Task: estimate the r2SCAN+rVV10 result for Cs₅N₂I₄ [P2/m, monoclinic].
Answer: electron density of states mass 3.2 m_e, effective density of conduction states at 300 K 1.4e+20 per cm³, distance to the next conduction band of its spin 0.23 eV, hole mass 29 m_e, hole density of states mass 12 m_e and effective density of valence states at 300 K 1e+21 per cm³